crystal	space group	case	functional	result
SnSi3	P3m1	-0.75% biaxial strain in the (0001) plane	B1WC	computed electronic band gap 0.6 eV
Cu3NbS3Se	R3m	-	DFT-PBEsol	static dielectric constant κ 7
BaSrPb4Te6	C2/m	-	DFT-PBEsol	V/N 35 Å³/atom
RbInO2	R-3m	-	evGW0@PBEsol	computed direct band gap 3.906 eV